Mo3BaAs3 [P6_3/m, #176]
functional: r2SCAN
optical absorption per unit volume of a small spherical particle in water between 400 and 700 nm: 8.5 μm²/μm³
optical absorption per unit volume of a small spherical particle in water between 700 and 1350 nm: 3.7 μm²/μm³